DFT results

PBEsol run on calcite-type iron(III) borate, +0.8% axial strain in the [0001] direction (remark: not the ground state) finished: total magnetic moment per atom = 0.92 μB/atom
PBE+U run on Co2Al6B4O17 (space group #8) finished: total magnetic moment per atom = 0.00 μB/atom
PBE+U run on Tl2Fe2O3 (space group P21/c) finished: total magnetic moment per atom = 0.00 μB/atom
PBE run on chromous orthosilicate (space group #70), -1.5% axial strain in the [001] direction finished: total magnetic moment per atom = 0.00 μB/atom
r2SCAN run on TiCoAl2 (space group #225) finished: total magnetic moment per atom = 0.41 μB/atom
TPSS run on CuSnO3 (space group R-3) (remark: not the ground state) finished: total magnetic moment per atom = 0.00 μB/atom
PBE run on MnCo4Ni3 (space group #115) finished: total magnetic moment per atom = 1.42 μB/atom
PBEsol run on La2TiBiO6 (space group #146), under an applied pressure of 4 GPa finished: total magnetic moment per atom = 0.10 μB/atom
r2SCAN run on CrTiN2 (space group #194) finished: total magnetic moment per atom = 0.51 μB/atom
PBE run on Fe2PI (space group R-3m) finished: total magnetic moment per atom = 0.00 μB/atom
PBE+U run on RbNiVF6 (space group #74) finished: total magnetic moment per atom = 0.00 μB/atom
PBEsol run on Rb2MnS2 (space group #72), in the unit cell of Rb2MnSe2 finished: total magnetic moment per atom = 1.00 μB/atom